Simulation summary

With r2SCAN meta-GGA, we obtain for the (70-1) surface plane of Cu3Ga3Se2Te4 (C2) a surface energy of 0.40 J/m².
With r2SCAN meta-GGA, we obtain for the (110) surface of LiBa3Ru2O9 (Cmcm) (remark: may be polar) a surface energy of 0.68 J/m².
With r²SCAN+rVV10, we obtain for the (001) surface plane of InSb-IV (Cmcm) a surface energy of 0.46 J/m².
Calculations on the (0001) surface of HfMo2 (P63/mmc) with r2SCAN meta-GGA yield a surface energy of 2.97 J/m².
Calculations on the (113) surface plane of AsGaPd5 (P4/mmm) with r2SCAN meta-GGA yield a surface energy of 1.38 J/m².
With r2SCAN meta-GGA, we obtain for the (010) surface plane of HfO4W (Cmmm) a surface energy of 1.16 J/m².
Calculations on the (211) surface plane of Rh4ScSi2 (Pnma) with r2SCAN meta-GGA yield a surface energy of 2.13 J/m².
Calculations on the (102) surface plane of As3Ba3In (Pnma) with r²SCAN+rVV10 yield a surface energy of 0.61 J/m².
Calculations on the (01-18) surface of MgSn2As2 (R-3m) with r²SCAN+rVV10 yield a surface energy of 0.52 J/m².
With r2SCAN meta-GGA, we obtain for the (010) surface plane of Ba2Nb2O7 (Cmc21) a surface energy of 0.33 J/m².
Calculations on the (111) surface plane of CuPt5S8 (F-43m) (alternative termination) with r2SCAN meta-GGA yield a surface energy of 0.65 J/m².
Calculations on the (103) surface plane of Li4N2Sr (I41/amd) with r2SCAN meta-GGA yield a surface energy of 0.82 J/m².